Simulation summary

amorphous Si3N4 with 4.3 NH2 and 4.3 NH per nm², reaction N-[C6H12BO2]* + MoO2Cl2 → N-MoOCl2(O[C6H12BO2])* at a full inhibitor layer of pinacolborane (bound by HBpin + H* → BC6H12O2* + H2; 1.7 per nm²), less one molecule per cell,, 1.16 nm² cell, gas at 10 Pa; transition-state theory on rev-vdW-DF2//r2SCAN+rVV10 (remark: not checked against measurements; its edge-sharing tetrahedra may be unusually reactive; one patch of a glass that a learned potential made; the product can fall back, so it assumes a further step that takes 1 s; the slab has a lower form; with estimated vibrations); log10(r_net / s⁻¹) per site at 250 °C, competing reactions neglected: -8.9; log10(r_net / s⁻¹) per site at 400 °C, competing reactions neglected: -7.0; log10(r_net / s⁻¹) per site at 550 °C, competing reactions neglected: -7.5
TiSi2 (space group Fddd), C54 structure, axes b < a < c, in shear on (011) along [0-11], other stresses relaxed; DFT (PBEsol); Cauchy shear stress at 21% shear strain: 20.0 GPa; Cauchy shear stress at 23.4% shear strain: 20.5 GPa; Cauchy shear stress at 24.5% shear strain: 20.4 GPa; Cauchy shear stress at 26.2% shear strain: 19.6 GPa; Cauchy shear stress at 28% shear strain: 18.1 GPa
gas-phase reaction Ru(Me-amd)3 → Ru(Me-amd)2 + Me-amd, Me-amd: N,N'-dimethylacetamidinato; a collision-limit estimate on ωB97M(2)//PBE0-D3(BJ) (remark: not checked against measurements); log10(k∞,max/s⁻¹) at 200 °C: -11.8; log10(k∞,max/s⁻¹) at 300 °C: -6.1; log10(k∞,max/s⁻¹) at 400 °C: -2.0
RuO₄ on amorphous SiO₂ with 4.1 Si-CH₃ groups/nm², molecular adsorbate, areal density 0.69 nm⁻²; r2SCAN+rVV10 (remark: one small patch, and a learned potential made the glass; at best metastable, as a reacted form is lower in r2SCAN+rVV10); closest nonbonded contact between adsorbate Ru and surface O: 3.36 angstrom; largest Δd(Ru-O) on adsorption: 0.004 angstrom
hexagonal YPdAl (space group P-62m), r2SCAN structure; LAK; mean Fermi velocity vF: 5.07 ×10⁵ m/s
AlH2I adsorbed on Cu(111); detailed balance with unit sticking on r2SCAN+rVV10//rev-vdW-DF2 (remark: the same calculation in rev-vdW-DF2 missed its lab check on binding energies); log10(k_des/s⁻¹) at 200 °C: -8.9; log10(k_des/s⁻¹) at 300 °C: -4.5; log10(k_des/s⁻¹) at 400 °C: -1.5
intermediate complex in the gas-phase insertion reaction of RhCl(CO)₂ with SiH₂ forming Rh(SiH₂Cl)(CO)₂, on the singlet surface but off the reaction path, with the old bonds as well as the new; PW6B95-D3(BJ)//ωB97X-D3(BJ) (remark: not checked against measurements); H(298 K) − ΣH(free reactants, 298 K): -231.0 kJ/mol
interstitial O in amorphous In-Ga-Zn oxide (In:Ga:Zn = 1:1:4), charge 0, as a peroxide ion, with O bonded to Zn at 1.94 Å, Zn at 2.02 Å, Zn at 2.26 Å, and O bonded to In at 2.11 Å, In at 2.19 Å; DFT (r2SCAN) (remark: a learned potential made the glass); bond length d(O-O): 1.467 angstrom; highest harmonic wavenumber of the defect with the host atoms frozen: 909 1/cm; average Bader charge of those O atoms: -0.70 e